Computed values

Compound  Symmetry  System  Method  Result
paraelectric barium aluminate  -  +1.5% uniaxial strain along [1-100]  r2SCAN+rVV10  energy relative to the unstrained cell 1.139 meV/atom; uniaxial stress, positive in tension 1.647 GPa
hexagonal germanium dioxide  -  -1.5% biaxial strain in the (0001) plane  DFT (LDA)  energy relative to the unstrained cell 1.440 meV/atom; mean in-plane stress, positive in tension -1.278 GPa
SiTe  Cmc21  -1% biaxial strain in the (010) plane  r2SCAN+D4  energy relative to the unstrained cell 1.856 meV/atom; mean in-plane stress, positive in tension -1.038 GPa
Cd1 Hg1 Se4 Zn2  #8  -2% uniaxial strain along [100]  Stillinger-Weber (force field)  energy relative to the unstrained cell 2.401 meV/atom; uniaxial stress, positive in tension -1.504 GPa
ZnV2O6 (zinc metavanadate)  #38  +2% biaxial strain in the (001) plane  WC  energy relative to the unstrained cell 6.130 meV/atom; mean in-plane stress, positive in tension 3.127 GPa
Fr1 I2 K1  #166  +1.5% biaxial strain in the (0001) plane  BEEF-vdW  energy relative to the unstrained cell 0.894 meV/atom; mean in-plane stress, positive in tension 0.176 GPa
Na2YBiTe3Se  Pm  -2% biaxial strain in the (010) plane  PET-MAD-S 1.6 (machine-learned potential)  energy relative to the unstrained cell 5.091 meV/atom; mean in-plane stress, positive in tension -1.343 GPa
Mg3V2O8  Cmce  +0.5% biaxial strain in the (001) plane  DFT (r2SCAN)  energy relative to the unstrained cell 0.386 meV/atom; mean in-plane stress, positive in tension 1.123 GPa